Calculated properties

amorphous SiO2 functionalized with Si-CH3 at 4.1 groups per nm², etch step (*O)3Si(CH3) + HF(g) + NH3(g) → (*O)3SiF + CH4(g) + NH3(g) (HF replacing CH3, with NH3 as the proton's relay), four-coordinate Si site, Si-O = 1.61/1.64/1.66 Å and Si-C = 1.84 Å in the initial state, 1.84 Å bond dissociates, 1.45 nm² periodic cell by RPBE//r2SCAN+rVV10 (remark: not checked against measurements; one patch of a glass that a learned potential made; one site of one small amorphous model) => co-adsorption energy of both molecules before reaction (negative if bound) -0.61 eV